Calculated properties

formula; space group; case; theory; result
SmOsGe3; I4mm, No. 107; using the LaOsGe3 cell parameters; HSE06; "DOS near EF (about ±0.2 eV) 0.379 states/eV per atom; spin polarization P close to the Fermi level 12.36 %; highest spin moment of any atom 5.522 μ_B"
Na2TiCrTe4; P2/m; -; MACE-MPA-0 (machine-learned potential); E_f -0.66 eV/atom
Ga2Al2N3As; P3m1, No. 156; -; r2SCAN; lowest q = 0 optical phonon frequency ν_opt (minus sign if imaginary) 62.28 cm^-1
ZrPt2Ag; P4/mmm, No. 123; -; HSE06; computed band gap 0.00 eV
YNbSn; P4/nmm, No. 129; -; rev-vdW-DF2; mean atomic volume 23.7 Å3/atom
ZnTiF6; R-3; -; r²SCAN+D3(BJ); E_f -3.28 eV/atom
Al4BN5; R3m; -; r2SCAN; computed Eg (direct) 4.444 eV
ordered Sn0.5Ge3.5C; I-4m2, No. 119; (100)-plane biaxial strain: +1%; r2SCAN; "c-axis length 27.84 Å; mass per unit volume 5.580 g/cc; ⟨dNN⟩ 2.264 Å; shortest Sn nearest-neighbour distance 2.608 Å; longest Sn bond length in the first coordination shell 2.613 Å; ε⊥ (normal to the (100) plane) -0.697 %"